{"compound": "single titanium atom on the (110) face of iridium", "method": "transition-state theory on RPBE with PBEsol's prefactor", "remark": "the same calculation in r2SCAN+rVV10 missed its lab check on barriers", "k_hop,2 per path, second-easiest direction (T = 25 °C) [s⁻¹]": 6.9e-10, "k_hop,2 per path, second-easiest direction (T = 100 °C) [s⁻¹]": 1.4e-05, "k_hop,2 per path, second-easiest direction (T = 250 °C) [s⁻¹]": 1.2, "k_hop,2 per path, second-easiest direction (T = 400 °C) [s⁻¹]": 640}